Computed values

compound & case & functional & remark & electronic energy of the post-reactive complex measured from the reactants at infinite separation [kJ mol⁻¹] \\
\hline
the aqueous oxidation of the Si-Si bond of SiF3-SiH2F (a cluster model of silicon) by H2O2 & 3 further explicit waters, etchant at 1 mol/L, multistep oxidation & ωB97M-V/SMD//B3LYP-D4 & this method missed its lab check & -639.0 \\
the aqueous cleavage of the Si-N bond of Si(NH2)2(OH)-NHSiH3 (a cluster model of silicon nitride) by OH⁻ & 4 further explicit waters, etchant at 1 mol/L, associative path & ωB97M-V/SMD//B3LYP-D4 & this method missed its lab check & -99.9 \\